Computed values

When HCHO* on Ru(0001) at an EtCp precoverage of 1.9 nm⁻² (1.59 nm² cell) is calculated with r2SCAN+rVV10//rev-vdW-DF2 (remark: the same calculation in rev-vdW-DF2 missed its lab check on clean surfaces), the adsorption energy E_ads (negative = bound) is -1.48 eV. When HexSH adsorbed on Si(100)-(2×1), with one H on each dimer atom (coverage 0.85 per nm², intact) is calculated with RPBE-D3//r2SCAN+rVV10 (remark: not checked against measurements), the adsorption energy (negative if bound) is -0.42 eV.